anatase TiO2, vacancy–vacancy defect pair (V_{Ti}–V_{O}) by r2SCAN meta-GGA (remark: the host may rearrange around v_O–v_Ti(+2); a lower state of v_O–v_Ti(+2) may be missing; the host may rearrange around v_O–v_Ti(+1)) → E(2+/1+) - E_VBM 0.41 eV
BaSi7P10 (P1, #1), Si-site As, Wyckoff position 1a (0.41, 0.3, 0.74) by r²SCAN with HSE06 band edges → E(1+/0) - E_VBM 1.13 eV, E_CBM - E(1+/0) 0.25 eV
NbCu2AgSe4 (P-42m, #111), H interstitial by HSE06 hybrid DFT → E(1+/0) - E_VBM 1.03 eV, E_CBM - E(1+/0) 0.99 eV, E(0/1-) - E_VBM 1.18 eV, E_CBM - E(0/1-) 0.84 eV
cristobalite-type BPO4 (I-4, #82), B-site vacancy by r²SCAN with HSE06 band edges (remark: further charges may be stable) → E(2-/3-) - E_VBM 5.75 eV, E_CBM - E(2-/3-) 3.76 eV